Compound; Space group; Theory; Hf 5d orbital occupancy per atom; Mean energy of the filled hafnium 5d states measured from the Fermi level [eV]; Ta 5d orbital occupancy per atom; Mean energy of the filled tantalum 5d states measured from the Fermi level [eV]; Cr 3d orbital occupancy per atom; Mean energy of the filled chromium 3d states measured from the Fermi level [eV]
HfTa2Cr8Al; P3m1; DFT (r2SCAN); 3.1; -2.11; 3.9; -2.14; 5.2; -1.86